Crystal; Symmetry; System; Functional; Remark; Result
α-tin(II) selenide; -; 2D slab, 1L; DFT-LDA; doubtful: it includes the strain energy of another functional's geometry; ΔHf -0.28 eV atom⁻¹
LiPF₆ (lithium hexafluorophosphate); R3̄, #148; As(P) center, sublattice concentration 1/4; HSE06@PBE; -; "calculated width of the largest electronic gap close to EF 8.571 eV; calculated energy separation between the highest filled and lowest empty states 8.571 eV"
TiPtSi2; Pmc21; (010) surface, 14.0 Å film; DFT (PBE); -; "average distance from each atom to its closest neighbor 2.423 Å; height difference between the highest and lowest nuclei in the film 13.49 Å; closest atom–atom distance 2.363 Å"
CdSe (cadmium selenide); -; thin (101̄0)-oriented layer, around 11 angstroms thick, outermost selenium swapped out for tellurium; DFT (r2SCAN); -; valence band maximum below the vacuum level 5.21 eV
Bi₂SSe₂; R3̄m, #166; 2D slab, thickness of 2 layers; DFT-LDA; -; calculated minimum direct band gap 0.484 eV
NiClBr; R3m; sheet, 1 layer; hybrid DFT (HSE06); -; net magnetic moment μ 0.67 Bohr magnetons per atom
BiSb₃Te₆; -; Cl(Te) center (site 2 of 6) in a sheet, sublattice concentration 1/12; PET-OMat-S (machine-learned potential); -; energy of substitution -0.65 eV
zinc-blende SiGe; F4̄3m, #216; -; DFT (r2SCAN); -; B0 86 GPa
ilmenite-type magnesium metastannate; -; -; WC; -; harmonic average of the effective mass of holes over crystal directions 1.853 mₑ
AuSn₄; -; thin (001)-oriented layer, around 10 angstroms thick, outermost tin swapped out for antimony; DFT (r2SCAN); -; near-Fermi-level density of states (DOS, window half-width ≈ 0.2 eV) 0.357 states/eV per atom
AuIn₂; Fm3̄m, #225; (110) surface, 6.9 Å thin film; DFT (PBEsol); -; γ_surf 0.70 J m⁻²
Ag (elemental silver); -; thin (0001)-oriented layer, around 7 angstroms thick, outermost silver swapped out for indium; DFT (r2SCAN); doubtful; near-Fermi-level density of states (DOS, window half-width ≈ 0.2 eV) 0.291 states/eV per atom